Crystal; Space group; System; Functional; Result
tetragonal La2Cu2MgO6; I4/mmm; -; r2SCAN+U; calculated direct band gap 2.00 eV
Sc7PS5; Cmcm; -; DFT (LDA); net spin moment 0.00 μB per atom
monoclinic MoGeAs; C2/m; spin-orbit: if heavy; r2SCAN with the coupling to phonons; electronic heat capacity coefficient calculated with r2SCAN, after any correction for spin-orbit interaction 1.83 mJ/(mol K²)
monoclinic Hf2Sb3Te; Cm; -; r2SCAN+rVV10; "average interband ε2 from 800 to 2500 nm 18.7; average C_abs/V of a small sphere in water (λ = 700–1350 nm) 5.01 μm² per μm³; average C_abs/V of a small sphere in water (λ = 400–700 nm) 9.7 μm² per μm³"
monoclinic GaOsO4; P2_1/c; -; DFT-r2SCAN; "density 8.55 g/cm³; formation energy with respect to competing phases 4 meV per atom; cohesive energy 5.18 eV atom⁻¹"
tetragonal Sr2Nb5O9; P4/mmm; -; DFT-r2SCAN; "frequency of the lowest Γ-point optical mode 67 cm⁻¹; maximum zone-center phonon frequency without the nonanalytic correction 703 cm⁻¹"
rhombohedral Sc2Cu17 (12-32); R-3m; -; DFT-r2SCAN; surface energy σ 1.59 J m-2
tetragonal W3Mn2; P4/mmm; double counting: fixed, bands: r2scan, kelvin: 600; r2SCAN+DMFT at 600 K with a fixed double counting; sensitivity of the electrical resistivity to a factor-of-ten decrease in the assumed scattering rate 72 %
monoclinic BaSnS2; P2_1/c; -; DFT-HSE06; "Nv*K* (electrons, HSE06) 1.5; me* (HSE06, lightest direction) 0.31 m_e; largest principal electron effective mass (HSE06) 1.53 m_e; minimum vertical separation between the two lowest conduction bands near the CBM (HSE06) 0.38 eV; assured n-type complexity factor calculated with the HSE06 hybrid functional 1.5; assured conduction-band density of states effective mass at the HSE06 level 0.82 m_e"
LiMnFeO4; Imma; -; DFT-r2SCAN; net spin moment 0.29 μB per atom
Rb2Sc4O7; P-31m; -; DFT-r2SCAN; volume 14.6 Å³ per atom
hexagonal RbAuTe (11-24); P6_3/mmc; -; r2SCAN+rVV10; ionisation energy 3.81 eV